When Al-for-Se substitution in a freestanding 2H-phase WSe2 monolayer is calculated with DFT-HSE06 (remark: such sites, shapes and spins missed their lab check), the nearest-neighbor Al–W distance in charge state -1 is 2.50 Å, the Bader charge of the Al atom in charge state -1 is 1.55 e, the overall spin moment when the charge is -2 is 1 Bohr magnetons, the nearest-neighbor Al–W distance in charge state -2 is 2.61 Å and the Bader charge of the Al atom in charge state -2 is 1.15 e.